DFT results

Calculations on β-silver orthovanadate with r2SCAN yield a main component V_zz of the EFG tensor at V of 0.196 ×10²¹ V/m², a η_Q(V) of 0.00, an unsigned quadrupole coupling constant (QCC) of V of 0.246 MHz, a maximum vanadium nuclear quadrupole resonance (NQR) frequency of 0.053 MHz, a main component V_zz of the EFG tensor at O of 1.20 ×10²¹ V/m² and a η_Q(O) of 0.03.

Calculations on orthorhombic BaAu2InS4 (space group I222) with r2SCAN+rVV10 yield a main component V_zz of the EFG tensor at Ba of 1.97 ×10²¹ V/m², a η_Q(Ba) of 0.60, an unsigned quadrupole coupling constant (QCC) of Ba of 11.3 MHz, a maximum barium nuclear quadrupole resonance (NQR) frequency of 5.96 MHz, a main component V_zz of the EFG tensor at In of -0.61 ×10²¹ V/m² and a η_Q(In) of 0.02.